Computed values

| formula | symmetry | functional | theoretical bandgap energy [eV] |
|---|---|---|---|
| Ti2GeO6 | C222, No. 21 | HSE | 5.44 |